DFT results

crystal  space group  case  theory  remark  result
4H-CSi  P63mc  H in an interstitial position (H_i), spin state with total moment 0 μB for defect charge +1 and 1 μB for defect charge 0  HISS  one charge is never the lowest (negative U); such values missed their lab check  relaxation energy in charge state +1, from the equilibrium geometry of charge state 0 2.93 eV
monoclinic HfO2  -  substitutional P on the Hf site (P_Hf), spin-polarized, total moment 0 μB at charge state +1 and 1 μB at charge state 0, not the lowest-energy structure but a metastable one at charge state 0  HISS  one charge is never the lowest (negative U); such values missed their lab check  relaxation energy in charge state +1, from the equilibrium geometry of charge state 0 1.43 eV; Huang-Rhys parameter for charge state +1, from the relaxed geometry of charge state 0 45; effective vibrational energy ħΩ of the charge +1 state along the +1/0 configuration coordinate 28 meV; effective vibrational energy ħΩ of the charge 0 state along the +1/0 configuration coordinate 27 meV